## GaAg4 in I-42m
BEEF-vdW results
E_f: 0.1 eV/atom

## MnIrCoGe in F-43m
PBEsol results
E_f: -0.2 eV/atom

## InAl3Sb3As in P3m1
SCAN+rVV10 results
E_f: -0.2 eV/atom

## CuGeSiP3 in Cc
PET-MAD-S 1.6 (machine-learned potential) results
E_f: -0.2 eV/atom

## Sn2NbS2Se4 in P3m1
rev-vdW-DF2 results
E_f: -0.4 eV/atom

## GaRuCd in Cmcm
PET-OMat-S (machine-learned potential) results
E_f: 0.0 eV/atom

## Cu6Si in R-3m
RPA@r²SCAN results
E_f: 0.0 eV/atom

## Al3Ga4N2As5 in R3m
PET-OMAD-S (machine-learned potential) results
E_f: -0.3 eV/atom

## PtAgSr6 in P-3
PET-OMat-S (machine-learned potential) results
E_f: -0.3 eV/atom

## PtZn2O4 in Cmmm
MACE-MPA-0 (machine-learned potential) results
E_f: -1.1 eV/atom

## MoHf3C4 in I4/mmm
RPA@r²SCAN results
E_f: -0.8 eV/atom

## LaCa3Te4 in Cmmm
r2SCAN results
E_f: -1.9 eV/atom

## V2Ti2C3 in R3m
PBEsol results
E_f: -0.7 eV/atom

## SnAgPd2 in P4/mmm
r2SCAN results
remark: doubtful: it relaxed to a cell whose proportions differ from the given one's by over 8%
E_f: -0.3 eV/atom

## SnMgPb2S4 in Pmm2
PBEsol results
E_f: -0.7 eV/atom

## IrRbPO6 in P312
r2SCAN results
E_f: -1.5 eV/atom

## Zn2Co3Si in P-3m1
PBEsol results
E_f: -0.3 eV/atom

## Au5AgPd2Hf4 in I4mm, I4mm site ordering, fraction of unlike pairs = 10%
PBEsol results
E_f: -0.7 eV/atom

## MnAu2F6 in C2/m
optB86b-vdW results
remark: doubtful: it includes the strain energy of another functional's geometry
E_f: -1.5 eV/atom

## CuRuTi6 in I4/mmm
PET-MAD-S 1.6 (machine-learned potential) results
E_f: -0.2 eV/atom

## HfO2 in Pbca
AM05 results
remark: doubtful: it includes the strain energy of another functional's geometry
E_f: -3.4 eV/atom
experiment: HfO2 (phase not stated): formation enthalpy = -271.5 kcal/mol (298 K)

## VNbO4 in Pmc21
r2SCAN results
E_f: -2.7 eV/atom

## TlOsI6 in R-3m
r2SCAN results
remark: doubtful: it includes the strain energy of another functional's geometry
E_f: -0.2 eV/atom

## ordered Cd0.2Hg0.2Zn0.6S in R3m
PBEsol results
E_f: -0.6 eV/atom